Calculations on the antiphase boundary on (1 1 1) with displacement vector 1/2[1 -1 0] in L12 Al3Sc with r2SCAN + Landauer transport (remark: this method missed its lab check on pure metals' clean boundaries) yield a Sharvin-corrected specific resistance of 1.16 fΩ m², a mean electron reflection probability of 38.8 % and an areal Landauer conductance of 0.3335 ×10¹⁵ S/m². With LAK + Landauer transport, we obtain for the Σ3 (552)/(112)[1-10] asymmetric tilt grain boundary in fcc Rh (remark: the same calculation in r2SCAN missed its lab check) a Sharvin-corrected specific resistance of 0.169 fΩ m², a mean probability of electron backscattering into the (552) grain for incidence from that grain of 27.6 %, a mean probability of electron backscattering into the (112) grain for incidence from that grain of 28.7 % and an areal Landauer conductance of 1.662 ×10¹⁵ S/m². Calculations on the asymmetric 50.1° grain boundary (2 -3 0)/(-2 8 -7) (Σ39) in fcc Ir with LAK + Landauer transport (remark: the same calculation in r2SCAN missed its lab check) yield a Sharvin-corrected specific resistance of 0.625 fΩ m², a mean probability of electron backscattering into the (2 3̄ 0) grain for incidence from that grain of 56.0 %, a mean probability of electron backscattering into the (2̄ 8 7̄) grain for incidence from that grain of 54.8 % and an areal Landauer conductance of 0.8869 ×10¹⁵ S/m². Calculations on the asymmetric 46.4° grain boundary (12 -11 5)/(16 -3 -5) (Σ29) in fcc Cu with PBEsol + Landauer transport (remark: the same calculation in r2SCAN missed its lab check) yield a Sharvin-corrected specific resistance of 0.180 fΩ m², a mean probability of electron backscattering into the (12 1̄1 5) grain for incidence from that grain of 17.3 %, a mean probability of electron backscattering into the (16 3̄ 5̄) grain for incidence from that grain of 16.8 % and an areal Landauer conductance of 0.9474 ×10¹⁵ S/m². Calculations on the interface between two Si-terminated fluorite CoSi₂(111) slabs with 11.4 interfacial F atoms per nm² (written bottom/top, close-packed rows ∥, the two leads aligned with each other) with PBEsol + Landauer transport (remark: the same calculation in r2SCAN missed its lab check on sharp joins of pure metals; an idealized interface; tunneling, so only an order of magnitude; a lower structure may exist) yield a Sharvin-corrected specific resistance of 167 fΩ m², a mean electron reflection probability of 99.3 % and an areal Landauer conductance of 0.005941 ×10¹⁵ S/m². With PBEsol + Landauer transport, we obtain for the fcc Cu(111) / 3 atomic planes of Ta-terminated WC-type TaN(0001) / fcc Cu(111) junction (bottom/middle/top, surface cell ratio 4:3:4, ε_max = 0.4%, in-plane rotation of close-packed rows between adjacent crystals 30° (lower interface), 30° (upper interface), twin-related leads) (remark: the same calculation in r2SCAN missed its lab check on sharp joins of pure metals; an idealized interface) a Sharvin-corrected specific resistance of 1.69 fΩ m², a mean electron reflection probability of 65.4 % and an areal Landauer conductance of 0.3870 ×10¹⁵ S/m². With PBEsol + Landauer transport, we obtain for the Σ41 (540)[001] symmetric tilt grain boundary in CsCl-type IrAl (remark: the same calculation in r2SCAN missed its lab check on pure metals' clean boundaries; a lower structure may exist; the boundary changed form in its last relaxation; may not be converged) a Sharvin-corrected specific resistance of 4.07 fΩ m², a mean electron reflection probability of 57.0 % and an areal Landauer conductance of 0.1399 ×10¹⁵ S/m². With LAK + Landauer transport, we obtain for the bcc Mo(110)/F/bcc Mo(110) junction with 7.1 F atoms per nm² (stack order bottom → top, close-packed rows ∥) (remark: the same calculation in r2SCAN missed its lab check on sharp joins of pure metals; an idealized interface) a Sharvin-corrected specific resistance of 0.813 fΩ m², a mean electron reflection probability of 47.6 % and an areal Landauer conductance of 0.5853 ×10¹⁵ S/m². Calculations on the asymmetric 54.0° grain boundary (-2 -11 8)/(-4 -1 2) (Σ63) in CsCl-type RuAl with r2SCAN + Landauer transport (remark: this method missed its lab check on pure metals' clean boundaries; a lower structure may exist; a form of nearly equal energy has another resistance) yield a Sharvin-corrected specific resistance of 1.60 fΩ m², a mean probability of electron backscattering into the (2̄ 1̄1 8) grain for incidence from that grain of 68.7 %, a mean probability of electron backscattering into the (4̄ 1̄ 2) grain for incidence from that grain of 68.3 % and an areal Landauer conductance of 0.4273 ×10¹⁵ S/m². With PBEsol + spin-orbit coupling + Landauer transport, we obtain for the Σ11 (332)[1-10] symmetric tilt grain boundary in bcc W (remark: the same calculation in r2SCAN missed its lab check) a Sharvin-corrected specific resistance of 1.96 fΩ m², a mean electron reflection probability of 60.6 % and an areal Landauer conductance of 0.3101 ×10¹⁵ S/m². Calculations on a symmetric Σ11(113) grain boundary with a [11̄0] tilt axis in fcc Ag with r2SCAN + Landauer transport (remark: this method missed its lab check) yield a Sharvin-corrected specific resistance of 0.0647 fΩ m², a mean electron reflection probability of 5.34 % and an areal Landauer conductance of 0.8253 ×10¹⁵ S/m². Calculations on the (31-43) twin boundary in hcp Re with PBEsol + spin-orbit coupling + Landauer transport (remark: the same calculation in r2SCAN missed its lab check) yield a Sharvin-corrected specific resistance of 1.58 fΩ m², a mean electron reflection probability of 60.4 % and an areal Landauer conductance of 0.3826 ×10¹⁵ S/m².